Computed values

monoclinic HfO2 [P21/c], Ti on Hf's site, charge +1, spin 1/2, about C1 symmetry, nucleus: O with 1 Ti at 2.07 Å and 2 Hf at 2.23 to 2.27 Å, with the most spin
functional: HSE06
principal component of A(¹⁷O) with the smallest absolute value: 72.8 MHz
¹⁷O A-tensor eigenvalue of intermediate magnitude: 74.5 MHz
oxygen-17 hyperfine interaction tensor eigenvalue farthest from zero: -293 MHz
core-polarisation term of the isotropic ¹⁷O HFCC: 105 MHz

low quartz (SiO$_{2}$), F-for-O substitution adjacent to a P-for-Si substitution, charge +1, spin 1/2, about C1 symmetry, nucleus: O with 2 Si at 1.61 to 1.62 Å, 3.32 Å from the atom with the most spin
functional: HSE06
remark: this charge is never the stable one
principal component of A(¹⁷O) with the smallest absolute value: -1.82 MHz
¹⁷O A-tensor eigenvalue of intermediate magnitude: -1.87 MHz
oxygen-17 hyperfine interaction tensor eigenvalue farthest from zero: -5.09 MHz
core-polarisation term of the isotropic ¹⁷O HFCC: 0.59 MHz

InGaZnO$_{4}$ [P2/m, #10], In-site vacancy, Ga and Zn ordered in rows, charge -1, spin 1, on the In site with 6 O at a mean 2.19 Å, about C2h symmetry, nucleus: O with 1 Zn at 2.02 Å and 2 In at 2.23 Å, with the most spin, mean of 2 alike
functional: HSE06
remark: this charge is never the stable one
principal component of A(¹⁷O) with the smallest absolute value: 41.0 MHz
¹⁷O A-tensor eigenvalue of intermediate magnitude: 41.5 MHz
oxygen-17 hyperfine interaction tensor eigenvalue farthest from zero: -158 MHz
core-polarisation term of the isotropic ¹⁷O HFCC: 57.2 MHz

α-Al$_{2}$O$_{3}$ [R-3c, #167], N-for-O substitution adjacent to an Al-site vacancy, charge -1, spin 1/2, about C1 symmetry, nucleus: O with 4 Al at 1.84 to 1.94 Å, 2.42 Å from the atom with the most spin
functional: HSE06
principal component of A(¹⁷O) with the smallest absolute value: -6.61 MHz
¹⁷O A-tensor eigenvalue of intermediate magnitude: -6.80 MHz
oxygen-17 hyperfine interaction tensor eigenvalue farthest from zero: -21.0 MHz
core-polarisation term of the isotropic ¹⁷O HFCC: 3.33 MHz